DFT (PBEsol) predicts that MgZrIrAl (F-43m, no. 216) has a mean electron mass of 1.21 m_e.
r2SCAN+rVV10 predicts that MgSn3O4 (I4mm) has a mean electron mass of 0.32 m_e.
rMS-RPBEl gives KAlSe2O8 (C2/m, no. 12) a mean electron mass of 0.66 m_e.
hybrid DFT (HSE06) gives BaSe2Te (Cc, no. 9) (remark: doubtful: it relaxed to a cell whose proportions differ from the given one's by over 8%) a mean electron mass of 0.54 m_e.
rev-vdW-DF2 gives CsSn2F5 (I4/mmm, no. 139) a mean electron mass of 0.42 m_e.
rVV10 gives La4Ge2Br3Cl (Cm, no. 8) (remark: doubtful) a mean electron mass of 0.32 m_e.
hybrid DFT (HSE06) gives FeRhF6 (R-3, no. 148) (remark: doubtful) a mean electron mass of 1.27 m_e.
AM05 predicts that Cd2Mg2STe3 (P3m1, no. 156) has a mean electron mass of 0.14 m_e.
revTPSS gives KRhSe2 (R-3m) a mean electron mass of 0.31 m_e.
DFT (PBEsol) predicts that MgIn2TiO6 (R3) has a mean electron mass of 0.38 m_e.
DFT (r2SCAN) gives Mg6GeO8 (Fm-3m, no. 225) a mean electron mass of 0.37 m_e.
r2SCAN+D3(BJ) predicts that InAl3Sb2As2 (R3m) has a mean electron mass of 0.09 m_e.
mBEEF gives RbKCdTe2 (I-4m2, no. 119) a mean electron mass of 0.20 m_e.
DFT (r2SCAN) predicts that LiCuInAlTe3S (P1) has a mean electron mass of 0.22 m_e.
DFT-LDA gives HfSi2O6 (Cm) a mean electron mass of 0.96 m_e.
DFT (PBEsol) gives CaB2S4 (Cccm, no. 66) a mean electron mass of 0.59 m_e.
DFT (r2SCAN) gives BaCaCdS3 (Cmcm) a mean electron mass of 0.55 m_e.
DFT (r2SCAN) gives RbKZn2Sb2 (P-3m1, no. 164) a mean electron mass of 0.08 m_e.
OFR2 predicts that MgCdO2 (C2/c, no. 15) has a mean electron mass of 0.25 m_e.
r2SCAN+D3(BJ) predicts that CsKYInCl6 (R3) has a mean electron mass of 1.08 m_e.
DFT (PBEsol) gives RbAlBr6 (P1, no. 1) (remark: doubtful) a mean electron mass of 1.93 m_e.
hybrid DFT (HSE06) predicts that K2RbPS4 (I-42m) has a mean electron mass of 0.78 m_e.
DFT-LDA predicts that Cs3RbCl4 (Cmmm, no. 65) has a mean electron mass of 0.56 m_e.
DFT-LDA predicts that Na2AsF5 (I4mm) has a mean electron mass of 1.00 m_e.